Al2TeSeAt2 (P-1) was studied in PET-MAD-S 1.6+D3(BJ) (machine-learned potential), where its shear modulus (Hill average) equals 8.72 GPa, its Young's modulus (Hill average) equals 22.12 GPa, its highest zone-centre vibration of the computed cell equals 401.6 cm⁻¹ and its Poisson's ratio (Hill average) equals 0.268. Sn5S2Se2Te (R3m) (+1.2% biaxial strain in the (10-10) plane) was studied in DFT-HSE06, where its calculated smallest direct gap equals 0.290 eV, its energy relative to the unstrained cell equals 1.304 meV/atom and its mean in-plane stress, positive in tension equals 0.590 GPa. ZrS2 (zirconium disulphide) (Pca21) was studied in AM05, where its calculated smallest direct gap equals 1.137 eV. ZrSn2S4Se2 (P3m1) (at 4 GPa) was studied in B1WC, where its calculated smallest direct gap equals 1.909 eV. K2TeI6 (potassium hexaiodotellurate(IV)) (Fm-3m) was studied in DFT-r2SCAN (remark: doubtful), where its hole mass (harmonic mean over directions) equals 0.856 m_e. HgZnS2 (P3m1) was studied in LC-ωPBE, where its calculated band gap equals 6.1 eV. ZrSSe (P21/m) (-0.75% biaxial strain in the (100) plane) was studied in HSE06+D3, where its lowest optical phonon at the zone centre (negative if imaginary) equals 67.26 cm⁻¹. Within r2SCAN0, MgPbC4N4S4 (I-4) (on the lattice of MgHgC4N4S4) is found to have a calculated band gap of 4.3 eV. ZrAu (P4/mmm) was studied in DFT-PBEsol, where its phonon-limited resistivity at 300 K equals 21 μΩ cm. Within r2SCAN0, KSrSb (P4/nmm) is found to have an onset of strong absorption (10 per μm) of 3.116 eV, a reflectance at 589 nm of 17.95 %, a refractive index at 589 nm of 2.470, an extinction coefficient at 589 nm of 0.000, a refractive index at 193 nm of 1.101 and an extinction coefficient at 193 nm of 1.544. Within DFT-PBEsol, Nb3Ag2 (I4/mmm) is found to have a phonon-limited resistivity at 300 K of 22 μΩ cm. Within LDA (VWN), SrRu2GeAs (I4mm) (+3% biaxial strain in the (001) plane) is found to have a density of states within about 0.2 eV of the Fermi level of 0.478 states/eV per atom. zinc-blende BeSe (F-43m) (+1.12% shear strain between [001] and [110]) was studied in PBEsol on HSE06 bands + SOC, where its electron mobility at 300 K (mean over directions) equals 482.6 cm²/(V s) and its hole mobility at 300 K (mean over directions) equals 269.7 cm²/(V s). Within AM05, InGa2BSb4 (Pm) (+3% biaxial strain in the (001) plane, other dimensions held) is found to have a calculated band gap of 0.0 eV. RbMg4Bi3 (P4/mmm) was studied in r2SCAN+D4 (remark: doubtful: it includes the strain energy of another functional's geometry), where its formation energy equals -0.5 eV/atom. Within HSE06+BSE, cubic cadmium difluoride is found to have a refractive index at 589 nm with excitons of 1.704. When it is measured, the refractive index is 1.56 (C1 (fluorite), at 589 nm). Within DFT-PBEsol, BaZnO2 (barium zinc oxide) (P3121) (-3.6% uniaxial strain along [0001], other dimensions held) (remark: without LO-TO splitting) is found to have a highest zone-center phonon frequency of 640 cm-1. Within DFT-PBEsol, In3Ga2P3As2 (R3m) is found to have a formation energy of -0.2 eV/atom. LaAgIn5 (P4/mmm) was studied in SevenNet-l3i5 (machine-learned potential) (remark: without LO-TO splitting), where its highest zone-center phonon frequency equals 107 cm-1. Within DFT-HSE06, MnGaSn (I4mm) (+1.5% biaxial strain in the (001) plane) is found to have a density of states within about 0.4 eV of the Fermi level of 0.403 states/eV per atom, a largest spin moment on one atom of 4.483 μB, an energy relative to the unstrained cell of 2.990 meV/atom and a mean in-plane stress, positive in tension of 1.372 GPa. Within PET-OMat-S (machine-learned potential), Ti3Co2PtGe3 (R32) is found to have a shear modulus (Hill average) of 68.12 GPa, a Young's modulus (Hill average) of 178.9 GPa, a highest zone-centre vibration of the computed cell of 286.5 cm⁻¹, an energy of mixing from TiPtGe and TiCoGe in the P-6m2 structure of -7.208 meV/atom, a Poisson's ratio (Hill average) of 0.314 and a longitudinal speed of sound in a polycrystal of 5.379 km/s. Within DFT-r2SCAN, TiRe2Mo (Fm-3m) is found to have a volume of 15 Å³/atom. Within r2SCANh, Pb2CdSn2S5 (R-3m) (+1.5% biaxial strain in the (0001) plane) is found to have a calculated smallest direct gap of 0.789 eV, an energy relative to the unstrained cell of 3.164 meV/atom and a mean in-plane stress, positive in tension of 1.369 GPa. Within DFT-PBEsol, TaNbAs2 (Pc) is found to have a volume of 17 Å³/atom.